When Ba2Sr2P2O in No. 139 is calculated with SevenNet-l3i5 (machine-learned potential), the formation energy is -1.57 eV/atom.

When YCo2B2C in No. 139 is calculated with DFT-r2SCAN, the density is 6.279 g/cm³, the mean distance to the nearest neighbour is 1.853 Å and the mean distance from Co to its 4 nearest neighbours is 2.057 Å.